Computed values

With PBE+D3(BJ), we obtain for a freestanding sheet of tantalum tungsten selenide (TaWSe4) [Pmmn, No. 59] (1L nanosheet) a density of states within about 0.2 eV of the Fermi energy of 0.565 states/eV per atom.